{"compound": "InMg₂PtSr", "space_group": "I4mm", "system": "(1 0 0)-oriented surface, 13.1 Å thick", "method": "PET-OMAD-S (machine-learned potential)", "E_surf [J/m2]": 0.76}
{"compound": "ordered CdSe₀.₄Te₀.₆", "space_group": "Imm2", "system": "(1 0 0)-oriented surface, 4.5 Å thick", "method": "HSE06", "E_surf [J/m2]": 0.20}
{"compound": "thortveitite-type Ca2As2O7", "space_group": "C2/m", "system": "Sn substituting for As, 1 in 6", "method": "PBEsol", "total spin moment per cell [μB]": 1, "maximum local spin moment [μB]": 0.387}
{"compound": "AgPtY", "system": "slab cut parallel to the (010) plane, approximately 14 Å thick, indexed in the unit cell of the ordered structure", "method": "PBEsol", "length of lattice vector a [Å]": 4.496, "cell parameter along the b axis [Å]": 5.546, "average nearest-neighbor distance [Å]": 2.779, "height difference Δz between the highest and lowest atoms [Å]": 12.65}
{"compound": "β-CuI", "space_group": "P-3m1", "system": "2D sheet, layer count 2", "method": "rVV10", "valence band maximum below the vacuum level [eV]": 4.92, "measured": "CuI (F-43m): ionisation energy = 6 eV (photoemission threshold)"}
{"compound": "NbRu₂Ti", "space_group": "P4/mmm", "system": "vanadium at the niobium position, site fraction 1/8", "method": "MACE-MPA-0 (machine-learned potential)", "substitution energy [eV]": 0.05}
{"compound": "AuPS₂", "space_group": "Pm", "method": "rev-vdW-DF2", "calculated lowest direct band-gap energy E_dir [eV]": 0.715}
{"compound": "B₄CaSc", "space_group": "P6/mmm", "method": "r²SCAN", "density of electronic states g(E) within roughly 0.2 eV on either side of the Fermi level [states/eV per atom]": 0.194}